Simulation summary

mBEEF run on CsRb2MgBr5 (space group Immm), (100) biaxial strain, ε = +1.5% finished: computed direct gap Eg,dir = 4.646 eV